GaN, gallium-on-nitrogen antisite defect, charge +1, spin 3/2, about C3v symmetry, nucleus: Ga with 3 N at 1.92 Å and 1 Ga at 2.34 Å, 2.34 Å from the atom with the most spin; HSE (remark: the isotropic part lacks core polarization); isotropic ⁶⁹Ga hyperfine coupling a 55.3 MHz; axial ⁶⁹Ga hyperfine coupling b (A∥ = a + 2b) 23.9 MHz